Within r²SCAN, Y2Pd12As7 (P-3) is found to have a 4d-projected electron count per Y site in the occupied bands of 2.1, an yttrium 4d band centre (filled states only, Fermi level at zero) of -2.83 eV, a 4d-projected electron count per Pd site in the occupied bands of 9.2, a palladium 4d band centre (filled states only, Fermi level at zero) of -3.45 eV, a 4s-projected electron count per As site in the occupied bands of 1.6 and an arsenic 4s band centre (filled states only, Fermi level at zero) of -12.18 eV. Within r²SCAN, TiNiZn3 (Pm-3m) is found to have a shortest Ni–Zn bond length of 2.48 Å, a shortest Ti–Zn bond length of 2.65 Å and a dNN(Zn–Zn) of 2.65 Å. Within r2SCAN+U, CrIrSbO6 (P42nm) is found to have a magnetic moment of 0.22 μ_B/atom. Within r2SCAN+rVV10, Tl2HgTcCl8 (P-1) is found to have a magnetic moment of 0.00 μ_B/atom.